DFT results

Formula	Method	Remark	log10 of the forward rate coefficient in s⁻¹ at 200 °C	log10 of the forward rate coefficient in s⁻¹ at 300 °C	log10 of the forward rate coefficient in s⁻¹ at 400 °C	Base-10 logarithm of the per-site reverse rate constant in s⁻¹ at 300 °C and unit coverages
CH₃NC(CH₃)NC(ads) → CH₂NC(CH₃)NC(ads) + H(ads) on the Ru(10-15) surface	harmonic transition-state theory on rev-vdW-DF2	this method missed its lab check on barriers	9.6	10.1	10.4	5.7